First-principles data

With DFT-HSE06, we obtain for the (100) surface of LaPt2Zn2 (space group I4/mmm) (8.0 Å film) (remark: doubtful) a N(E) within ~0.2 eV of E_F of 0.381 states/eV per atom.
With DFT-HSE06, we obtain for the (11-20) surface of Ni3Fe (space group R-3m) (6.2 Å film) a calculated bandgap of 0.0 eV.